We ran DFT (PBE) on neutral lithium in an interstitial position (Liᵢ) in tetragonal Ba₃AlNbO₇ (I4mm) (24-atom cell) (remark: doubtful) and found that its total magnetic moment per cell is 0.120 μB and its maximum local spin moment is 0.043 μB. When a manganese-on-cadmium substitution (Mn(Cd)) in zinc-blende CdTe (1 in 16) is calculated with RPBE, the total magnetic moment per cell is 5 μB and the maximum local spin moment is 4.548 μB. We ran DFT (PBEsol) on the neutral titanium vacancy (V(Ti)) in monoclinic TiSiO₄ (C2/m) (36-atom cell) (remark: doubtful: the cell isn't fully relaxed) and found that its total magnetic moment per cell is 0.000 μB and its maximum local spin moment is 0.001 μB. We ran DFT (r2SCAN) on a gallium-on-zinc substitution (Ga(Zn)) in rhombohedral K₄ZnP₂ (R-3m) (under +3% of biaxial strain in the (0001) plane (on the ordered crystal's own axes), 1 in 4) (remark: doubtful) and found that its total magnetic moment per cell is 0.500 μB and its maximum local spin moment is 0.024 μB. When a silicon-on-arsenic substitution (Si(As)) (site 1 of 6) in trigonal ordered Ga₀.₅Al₀.₅As (P3m1) (1 in 18) is calculated with DFT (r2SCAN) (remark: doubtful), the total magnetic moment per cell is 0.257 μB and the maximum local spin moment is 0.025 μB. We ran DFT (PBEsol) on an antimony-on-selenium substitution (Sb(Se)) (site 2 of 2) in monoclinic Mg₂MnSe₃ (C2/m) (1 in 18) (remark: doubtful) and found that its total magnetic moment per cell is 0.001 μB and its maximum local spin moment is 4.201 μB. We ran DFT (PBEsol) on an antimony-on-selenium substitution (Sb(Se)) in rhombohedral ordered CdS₀.₅Se₀.₅ (R3m) (1 in 7) (remark: doubtful: the moment doesn't fit the electron count, so bands are partly filled on this k-mesh) and found that its total magnetic moment per cell is 0.784 μB and its maximum local spin moment is 0.140 μB. When a germanium-on-phosphorus substitution (Ge(P)) in tetragonal NbPO₅ (P4/nmm) (1 in 4) is calculated with DFT-LDA (remark: doubtful), the total magnetic moment per cell is 0.011 μB and the maximum local spin moment is 0.001 μB. We ran WC on an arsenic-on-silicon substitution (As(Si)) in orthorhombic SrCaSi (Pnma) (25% As) (remark: doubtful) and found that its total magnetic moment per cell is 0.234 μB and its maximum local spin moment is 0.011 μB. When the neutral sodium vacancy (V(Na)) in monoclinic Na₂FeCoF₆ (C2/m) (30-atom cell) is calculated with AM05, the total magnetic moment per cell is 22 μB and the maximum local spin moment is 3.831 μB. When a tungsten-on-niobium substitution (W(Nb)) in rhombohedral Li₂NbAsO₆ (R3) (1 in 4) is calculated with DFT (PBEsol) (remark: doubtful: the moment doesn't fit the electron count, so bands are partly filled on this k-mesh), the total magnetic moment per cell is 0.779 μB and the maximum local spin moment is 0.319 μB. When a carbon-on-nitrogen substitution (C(N)) in tetragonal AgSrN (P4₂/mmc) (1 in 8) is calculated with DFT (PBE) (remark: doubtful: the k-mesh, or the interpolation on it, may be too coarse), the total magnetic moment per cell is 0.333 μB and the maximum local spin moment is 0.081 μB.